DFT results

zinc-blende AlP (space group F-43m), neutral P vacancy, 54-atom cell | LDA (remark: doubtful: the moment doesn't fit the electron count, so bands are partly filled on this k-mesh) | net spin moment of the cell 0.750 μB | largest spin moment on one atom 0.105 μB
GeC3O8 (space group C2), N substituting for O (site 4 of 4), 6.25% N | PBE | net spin moment of the cell 1 μB | largest spin moment on one atom 0.517 μB
Mg<sub>3</sub>MnO<sub>4</sub> (space group #12), Ni<sub>Mn</sub> defect, substituted fraction x = 1/6 | PBEsol | net spin moment of the cell 3 μB | largest spin moment on one atom 4.027 μB
LiCuAg<sub>6</sub>O<sub>4</sub> (space group #5), N<sub>O</sub> defect, substituted fraction x = 1/8 | LDA+U | net spin moment of the cell 1 μB | largest spin moment on one atom 0.346 μB
CaAs<sub>2</sub>O<sub>6</sub> (space group #162), Si<sub>As</sub> defect, substituted fraction x = 1/6 | r2SCAN | net spin moment of the cell 0.999 μB | largest spin moment on one atom 0.118 μB
ordered GaSe<sub>0.75</sub>S<sub>0.25</sub> (space group #156), Hg<sub>Ga</sub> defect (site 6 of 8), substituted fraction x = 1/24 | PBE+D3(BJ) (remark: doubtful) | net spin moment of the cell 0.120 μB | largest spin moment on one atom 0.010 μB
MoSSe (space group #156), Sb<sub>Mo</sub> defect (site 4 of 4), x_Sb = 8.33% | rev-vdW-DF2 (remark: doubtful) | net spin moment of the cell 0.222 μB | largest spin moment on one atom 0.081 μB
WO<sub>3</sub> (space group #113), Ta<sub>W</sub> defect, x_Ta = 25% | PW91 (remark: doubtful: the moment doesn't fit the electron count, so bands are partly filled on this k-mesh) | net spin moment of the cell 0.552 μB | largest spin moment on one atom 0.093 μB